PET-OMat-S (machine-learned potential) run on trigonal CoIn₂SnBi (P3m1) (remark: without LO-TO splitting) finished: ω_max(Γ) = 185 cm⁻¹
HISS run on trigonal Ga₂NAs (P3m1) finished: average volume per atom = 16.3 Å³ per atom
DFT (PBEsol) run on tetragonal Hf₅Ag (P4/mmm) finished: average volume per atom = 20.7 Å³ per atom
PET-OMAD-S (machine-learned potential) run on rhombohedral Zr₃V₃N₄ (R32) finished: average volume per atom = 11.7 Å³ per atom